aluminum- and phosphorus-codoped HfO2, space group Pbcn (No. 60), cation-site fractions 3.12% Al and 3.12% P, fully relaxed, single Hf30AlPO64 SQS by r2SCAN+rVV10 => effective coordination number of O 2.8, mean bond length around O 2.046 Å
polar Pca2₁ Hf0.5Zr0.5O2 containing Zn on 3.12% of cation sites together with compensating O-site vacancies on 1.56% of O sites, coherent with the (111) plane of the polar phase at -2% biaxial strain, in its own most stable orientation, one SQS supercell (Zr16Hf15ZnO63) by r2SCAN+rVV10 => effective coordination number of O 3.4, mean bond length around O 2.121 Å
zinc-blende-type Zn0.67Mg0.33O alloyed with Ce, with cation-site fractions of 4.17% Ce and 4.17% compensating vacancies, fully relaxed, single Zn28Mg16Ce2O48 SQS by r2SCAN+rVV10 => effective coordination number of O 3.8, mean bond length around O 1.971 Å
Ti-substituted Hf0.5Zr0.5O2 (monoclinic, P21/c) with a Ti cation fraction of 12.5%, coherent with the (111) plane of the polar phase at +2% biaxial strain, in its own most stable orientation, one SQS supercell (Hf14Zr14Ti4O64) by r2SCAN+rVV10 => effective coordination number of O 3.3, mean bond length around O 2.110 Å